DFT results

When the reaction AcOH → OAc* + H* (by O-H scission, opening one of the surface's Si-O bonds; AcOH = acetic acid) on methylated amorphous SiO₂ as a model for SiOCH, with 2.8 Si–CH₃ nm⁻² and 1.4 OH nm⁻² (1.45 nm² cell, gas at 10 Pa) is calculated with transition-state theory on ωB97M-V//r2SCAN+rVV10 (remark: r2SCAN+rVV10 missed its lab check on sticking probabilities; a lower, reacted state exists; one patch of a glass that a learned potential made; the product can fall back, so it assumes a further step that takes 1 s; the slab may have a lower form; with estimated vibrations), the log10 of net reaction events per site per second at 150 °C, disregarding competing reactions is -13.0, the log10 of net reaction events per site per second at 250 °C, disregarding competing reactions is -13.3, the log10 of net reaction events per site per second at 350 °C, disregarding competing reactions is -13.5 and the log10 of net reaction events per site per second at 450 °C, disregarding competing reactions is -13.6.